SrCuBSe₃ (P2₁) was studied in HSE06, where its calculated band gap Eg equals 3.01 eV. Within r2SCAN+rVV10, Fe(OH)F (R3m) is found to have a calculated band gap Eg of 1.19 eV. SnGeSeS (Pmc21) was studied in HSE06, where its calculated band gap Eg equals 0.80 eV. PdRe₂O₈ (P4̄) was studied in HSE06, where its calculated band gap Eg equals 3.25 eV. Ag2CdGeO4 (Pmn21) was studied in HSE06+D3, where its calculated band gap Eg equals 1.45 eV. LiAg₂SbS₄ (I4̄2m) was studied in DD-r2SCANH with spin-orbit coupling, where its calculated band gap Eg equals 1.85 eV. YNiH₆ (R3̄m) was studied in r2SCAN, where its calculated band gap Eg equals 0.00 eV. Sr₂OCl₂ (Ibam) was studied in evGW0, where its calculated band gap Eg equals 6.11 eV. Within HSE06, GaAl₃As₄ (P4̄3m) is found to have a calculated band gap Eg of 1.89 eV. As measured, Ga0.25Al0.75As (alloy, F-43m) has a band gap of 2.0 eV (300 K, indirect, Schottky barrier photoresponse). MgZnO₂ (P6̄m2) was studied in HSE06, where its calculated band gap Eg equals 2.99 eV. As measured, Mg0.5Zn0.5O (alloy) has a band gap of 4.5 eV (film). Sn2TeSe (P21/c) was studied in HSE06, where its calculated band gap Eg equals 0.86 eV. As₂O₂S (P1) was studied in HSE06, where its calculated band gap Eg equals 3.50 eV. LiAlSiS₄ (Pnma) was studied in r2SCAN, where its calculated band gap Eg equals 2.39 eV. Within G0W0 with spin-orbit coupling, rhombohedral Sb₂Se₃ (R3̄m) is found to have a calculated band gap Eg of 0.21 eV. When Sb2Se3 (orthorhombic, Pnma) is measured, the band gap is 1.2 eV (0 K, approximate). Gd₂O₃ (C2/m) was studied in HSE06, where its calculated band gap Eg equals 5.41 eV. When Gd2O3 (Ia-3) is measured, the band gap is 5.5 eV. AgRh₂Ir₃Sb₄Se₈ (P3̄) was studied in r2SCAN+rVV10, where its calculated band gap Eg equals 0.00 eV.